otherwise bare InN(10-10), reaction SiH3* + H* → SiH2* + H2(g) (elimination from an adsorbed fragment; the group's H leaves with the other site's H) at two bonded surface atoms (In-H and N-SiH3), 1.61 nm² surface cell
functional: RPBE//r2SCAN+rVV10
remark: not checked against measurements; no saddle was found
E_a: 1.73 eV

monoclinic Ga2O3, Ga-site Na, 6-coordinate Ga site, mean Ga–O bond length 2.00 Å, spin-only moments 2 μB (charge +2) and 1 μB (charge +1)
functional: hybrid DFT (HSE06)
remark: such barriers missed their lab check, and real ones can be far lower
Marcus-theory energy barrier to electron capture, initial charge +2: 1.54 eV

HfO2/SiO2 on (001) Si0.75Ge0.25 coherently strained to silicon, O atom (bonded to 2 Si at 1.62 to 1.64 Å with an angle of 132°; 4.2 Å from the defect's centre; 0.9 Å into the amorphous SiO2 from the Si0.75Ge0.25/SiO2 interface at the channel's upper face) at a Si vacancy with added 2 H (charge 0; 2.5 Å into the Si0.75Ge0.25 from the Si0.75Ge0.25/SiO2 interface at the channel's upper face) in a stack
functional: HSE06 ΔSCF
remark: atoms' shifts narrowly missed their lab check; one small model of the interface; the alloy is an ordered stand-in
E_B(O 1s) − mean E_B(O 1s, interior of defect-free a-SiO2 on the upper channel face): -0.62 eV

interstitial H near the interface of SiO2 on Ge(001), 0.4 Å into the amorphous SiO2 from interface 2, bonded to 1 O at charge +1, bonded to 1 O at charge -1
functional: hybrid DFT (HSE06)
remark: one site in one model
total spin magnetisation in charge state +1: 0.00 Bohr magnetons
shortest bond length of the H atom, to O, charge state +1: 0.968 Å
net atomic charge on the H atom from IAO population analysis, charge state +1: 0.43 e

a-In-Zn-O (cation ratio In:Zn = 1:5), O atom (neighbours Zn at 2.07 Å (which has 4 O), In at 2.11 Å (4 O), In at 2.12 Å (4 O), Zn at 2.23 Å (4 O); 2.32 Å from the defect) at an O vacancy (charge +2; the missing O was bonded to 3 In and 1 Zn; nearest metals In at 2.3 Å, In at 2.4 Å, In at 2.7 Å, Zn at 2.8 Å and Zn at 3.2 Å)
functional: HSE06 on r2SCAN geometries
remark: such values missed their lab check; a learned potential made the glass
¹⁷O NMR quadrupolar coupling parameter C_Q: 4.84 MHz
asymmetry parameter η of the electric field gradient tensor: 0.25

Zn_Si defect near the interface between amorphous SiO2 and the amorphous InGaZnO4 beneath it, 4-coordinated site (all O) in amorphous SiO2, 2.1 Å away from interface 2
functional: HISS
remark: one site in one model; includes a wider rearrangement of the stack; involves a charge at which the stack's own anions bond to each other; not converged with the cell's size; the same calculation in HSE06 missed its lab check
disproportionation energy U_eff for 2 D^q → D^(q+1) + D^(q−1), q = 0: 2.94 eV
disproportionation energy U_eff for 2 D^q → D^(q+1) + D^(q−1), q = -1: -0.18 eV

a-In-Zn-O (cation ratio In:Zn = 2:1), O atom (bonded to 3 In and 1 Zn; 2.85 Å from the defect) at an O vacancy holding one H (charge +1; as H on metal; the missing O was bonded to 3 In; nearest metals In at 2.0 Å, In at 2.3 Å, In at 3.4 Å, In at 3.6 Å and In at 3.8 Å)
functional: DFT (r2SCAN)
remark: not checked against measurements; a learned potential made the glass; without the cell's charged background, about 0.2 eV higher per unit of positive charge; with the core hole its sign may differ
initial-state chemical shift of the O 1s binding energy from its mean in the defect-free film: -0.09 eV
ΔE_B(O 1s, initial state) with respect to the same site in the defect-free cell: 0.12 eV

amorphous In-Zn oxide (In:Zn = 1:2), Zn atom (bonded to 4 O; 3.53 Å from the defect) at interstitial H (charge -1; as H on metal; nearest metals Zn at 1.6 Å, In at 2.2 Å, Zn at 2.4 Å, Zn at 3.1 Å and In at 3.3 Å)
functional: HSE06 on r2SCAN geometries
remark: such values missed their lab check; a learned potential made the glass; usually not the lowest form at this charge
⁶⁷Zn quadrupole coupling constant (C_Q): 29.7 MHz

α-cristobalite SiO2(101) with 4.9 single silanols per nm², reaction O-VOCl2* + H2O → O-VCl2(OH)2* (addition across a double bond; following O-H* + VOCl3 → O-VOCl2* + HCl; the grafted V is bonded to one O of the surface), 1.63 nm² cell
functional: r2SCAN+rVV10
formed V-O bond length in the final state (FS): 1.89 Å
shorter of the two new H-O bond distances in the product: 0.99 Å
d(H–O) in the product (longer of the two new bonds): 1.02 Å

a-Ga-Zn-O (cation ratio Ga:Zn = 2:1), O atom (bonded to 2 Ga and 1 Zn at 1.83 to 2.02 Å), defect-free, melt-quenched sample 4
functional: r2SCAN with semicore states
remark: such values missed their lab check; a learned potential made the glass
¹⁷O NMR quadrupolar coupling parameter C_Q: 5.24 MHz

Si(110) with a full monolayer of atomic H in atop positions, ordered monolayer of the alkyne C12H5F17 (Si-H* + R-C≡CH → Si-CH=CHR*, R = 1H,1H,2H,2H-perfluorodecyl), areal density 3.19 nm⁻², 2-molecule supercell
functional: rev-vdW-DF2
remark: this kind of calculation missed its lab check
monolayer height, measured from the uncoated surface's highest atom to the molecules' highest atom with H omitted: 14.5 Å

hydroxylated monoclinic ZrO2(-111) surface bearing 4.5 bridging OH per nm², reaction O-H* + AlMe2(OiPr) → O-AlMe(OiPr)* + CH4 (first ligand exchange), 1.33 nm² supercell
functional: HSE06-D3(BJ)//r2SCAN+rVV10
remark: not checked against measurements
ΔE from infinitely separated reactants to infinitely separated products: -4.24 eV
ΔE from infinitely separated reactants to infinitely separated products for the best of the sites tested: -4.32 eV
pre-desorption reaction energy E_rxn (vs. separated reactants): -4.39 eV
E_des of the gas-phase product: 0.15 eV

TaN (space group P-62m, #189), (11-20) facet, ε-phase structure, 15.6 Å slab, relaxed in the 1×1 cell, cut between atomic planes 1.58 Å apart, with N outermost on one side and Ta on the other, on the side cut with Ta outermost, for the Ta atom 0.27 Å below the outermost atom
functional: DFT (r2SCAN)
remark: may depend on the slab's thickness; r2SCAN probably overstates the clean faces' magnetism; the clean faces are a reconstruction, which may need heat to form
vertical shift from the bulk lattice site (positive towards the vacuum): 0.28 Å
in-plane displacement from the bulk position: 1.46 Å
Bader effective charge Q: 1.67 e
d_min(Ta-N): 2.103 Å

anatase TiO2 (101) (bulk I41/amd, free-standing slab, 6 cation layers), unpassivated slab, 2×1 in-plane supercell, 1 Hf in place of Ti per 39 Å², dopants mid-slab
functional: r2SCAN+rVV10
remark: not checked against measurements; the k-mesh can miss a band edge
ionisation energy on the higher-vacuum-level side: 7.73 eV
ionisation potential referenced to the lower of the two faces' vacuum levels: 7.66 eV
EA (higher-vacuum-level surface): 5.08 eV
E_vac − E_CBM on the side where the vacuum level is lower: 5.01 eV
theoretical E_g (counting any surface states): 2.65 eV

amorphous In-Ga-Zn oxide (In:Ga:Zn = 2:3:1), In atom (with a share of the trapped electrons; neighbours O at 2.09, 2.16, 2.27 and 2.50 Å; nearest metal In at 2.92 Å; 1.61 Å from the defect) at an O vacancy holding one H (charge -1; as H on metal; the missing O was bonded to 2 In and 2 Ga; nearest metals In at 1.6 Å, In at 2.1 Å, Ga at 2.2 Å, Ga at 2.3 Å and Zn at 3.4 Å)
functional: r2SCAN ΔSCF
remark: not checked against measurements; a learned potential made the glass; metals trap two of the electrons, and in HSE06 such forms are almost never as stable as charge +1; without the cell's charged background, about 0.2 eV higher per unit of positive charge
indium 3d core-level binding energy minus its mean value in the film without defects: -0.28 eV

Au (space group Fm-3m, #225), Se replacing Au at the coherent twin interface with (111) twin plane
functional: r2SCAN (VASP)
remark: this method missed its lab check; a lower structure may be missing
change in fault energy per 1% of sites, estimated for a dilute random solid solution: -2.4 mJ/m²

reaction Si2Cl6* → 2 SiCl3* on Ni-terminated δ-Ni2Si(100) (axes b < a < c) precovered with 13.4 Si per nm², surface cell area 1.05 nm²
functional: RPBE//rev-vdW-DF2
remark: not checked against measurements; the surface itself rearranges
reaction energy for separately adsorbed reactants and products: -1.42 eV

4H-SiC (space group P63mc, #186), O–vacancy defect pair (O(C)–v(C)), hk configuration on C sites, total magnetic moment 1 μ_B for q = +3 and 0 μ_B for q = +2
functional: HISS
remark: one charge is never the lowest (negative U); the pair isn't bound at some charges; such values missed their lab check
vertical PL energy, conduction band electron captured by the defect at q = +3: 2.48 eV
vertical photoionisation energy for hole release from charge state +3: 1.20 eV

Ca-doped antipolar orthorhombic Pbca Hf0.75Zr0.25O2 with 6.25% Ca on the cation sites and 3.12% charge-compensating O vacancies on the O sites, σ = 0, single SQS configuration, Hf23Zr7Ca2O62
functional: r2SCAN+rVV10
mean atomic charge of Ca from Bader analysis: 1.59 e
mean atomic charge of Hf from Bader analysis: 2.72 e
mean atomic charge of Zr from Bader analysis: 2.68 e
mean atomic charge of O from Bader analysis: -1.36 e

near-interface N dangling bond back-bonded to three Ga atoms in Al2O3/GaN(0001), 1.0 Å into the GaN from interface 2, the N face, (000-1), of GaN against Al2O3, total charge 0, reaction: N-H → bare N + H on a nearby anion
functional: r2SCAN + transition-state theory with a kT/h prefactor
remark: one path at one site in one model; not checked against measurements
log10 of the forward rate constant (s⁻¹) from the ZPE-corrected barrier at 125 °C: -5.4
log10 of the forward rate constant (s⁻¹) from the ZPE-corrected barrier at 400 °C: 2.3

β-Si3N4, P–P defect pair (P(Si)–P(Si)), μ_tot(q = -1) = 1 μB, μ_tot(q = -2) = 0 μB
functional: DFT (r2SCAN)
remark: it has rearranged away from the named sites; one charge is never the lowest (negative U); such energies were too low in their lab check
vertical optical ionization energy, electron to the conduction band, initial charge state -2: 2.59 eV
vertical emission energy for recombination of a valence band hole with the defect in charge state -2: 2.40 eV
vertical photoionisation energy for hole release from charge state -1: 4.95 eV

a-Ga-Zn-O (cation ratio Ga:Zn = 5:1), O atom (of those within 4 Å) whose 1s level changes most at an O vacancy (charge 0)
functional: LAK on r2SCAN geometries
remark: such values missed their lab check; a learned potential made the glass; some sites include a lasting rearrangement of the glass
site-averaged ¹⁷O quadrupolar coupling magnitude abs(C_Q) over 7 sites bonded to 3 Ga: 4.66 MHz
average magnitude of C_Q = e²qQ/h for ¹⁷O over the 3 sites with a bonding environment of 3 Ga and 1 Zn: 1.99 MHz

a-Ga-Zn-O (cation ratio Ga:Zn = 1:2), Zn atom (neighbours O at 1.94, 1.98 and 2.02 Å; H at 1.60 Å; nearest metal Zn at 2.65 Å; 1.6 Å from the defect) at an O vacancy holding one H (charge -1; as H on metal; the missing O was bonded to 1 Ga and 2 Zn; nearest metals Zn at 1.3 Å, Zn at 2.0 Å, Ga at 2.7 Å, Ga at 3.2 Å and Ga at 3.4 Å)
functional: DFT (r2SCAN)
remark: not checked against measurements; a learned potential made the glass; metals trap two of the electrons, and in HSE06 such forms are almost never as stable as charge +1; without the cell's charged background, about 0.2 eV higher per unit of positive charge; with the core hole its sign may differ
initial-state chemical shift of the Zn 1s binding energy from its mean in the defect-free film: 0.50 eV
ΔE_B(Zn 1s, initial state) with respect to the same site in the defect-free cell: 0.33 eV

monoclinic HfO2 (space group P21/c), Si on Hf's site next to a vacancy of O, on the O site with 3 Hf neighbours at a mean 2.08 Å, net spin 1 μB at charge +1 and 0 μB at charge 0, in a metastable form at charge +1
functional: HISS
remark: one charge is never the lowest (negative U); this method missed its lab check
transition level ε(1+/0) measured from the VBM: 4.06 eV
donor ionization energy (1+/0): 2.51 eV